Simulation summary

Q: What does DFT-PBEsol give for Zr$_{24}$IrO$_{47}$ [P1]?
A: The modulus of rigidity (G) is 86 GPa and the Young's modulus (Y) is 225 GPa.

Q: What does DFT (r2SCAN) give for a (112)-oriented TiCoSi surface [Pnma]?
A: The work function φ is 4.4 eV.

Q: What does r2SCAN+rVV10 give for ordered ZnSn$_{0.5}$Si$_{0.5}$P$_{2}$ [I$\bar{4}$]?
A: The mass density is 4.07 g/cm^3, the formation energy ΔE$_{cp}$ relative to the most competing phases is 8 meV/atom and the atomisation energy per atom is 3.55 eV atom⁻¹.

Task: estimate the DFT (r2SCAN) result for LuHfN$_{2}$ [R$\bar{3}$m].
Answer: theoretical energy band gap 0.0 eV

Task: estimate the hybrid DFT (HSE06) result for Cs$_{2}$Pb$_{2}$O$_{3}$ [Cmcm].
Answer: formation enthalpy -1.2 eV atom⁻¹

Task: estimate the HSE06+D3 result for RbNaLiCuTe$_{2}$ [P3m1].
Answer: net magnetic moment μ 0.0 μB per atom

Q: What does HSEsol give for Cd8 Hg2 Mg1 S12 Tc1 [P1]?
A: The net magnetic moment μ is 0.0 μB per atom.

Task: estimate the DFT (r2SCAN) result for a (110)-oriented Tb$_{4}$MgNi surface [F$\bar{4}$3m] (non-spin-polarized).
Answer: E$_{surf}$ 1.1 J/m2

Q: What does RPBE give for a (011)-oriented Y$_{2}$OsPtAl$_{2}$ surface [Pmc2$_{1}$] (remark: on the Y2Os side of (011), next to Os and Y)?
A: The dissociative adsorption barrier of gas-phase N$_{2}$ (RPBE) is 0.34 eV, the dissociation barrier of adsorbed N$_{2}$ (RPBE) is 1.22 eV, the RPBE transition-state energy for N$_{2}$ dissociation is 0.34 eV and the RPBE energy of N$_{2}$ fragments coadsorbed on neighboring sites is -0.33 eV.

Task: estimate the DFT (r2SCAN) result for PaMnGe [Pnma].
Answer: cell volume per atom 19 A^3/atom

Q: What does DFT (r2SCAN) give for Ca$_{7}$Ti$_{6}$Al$_{5}$ [P$\bar{4}$m2]?
A: The cell volume per atom is 27 A^3/atom.

Q: What does PBE0 give for SrLa2UO7 [Cmcm]?
A: The formation enthalpy is -3.5 eV atom⁻¹.